{"formula": "monoclinic GaAuPtMg2", "sg": "C2/c", "xc": "r²SCAN", "remark": "doubtful", "energy of mixing ΔE_mix (reference states: Mg2Pt2Ga and Mg2Au2Ga, both in space group Immm) [meV per atom]": -7.638}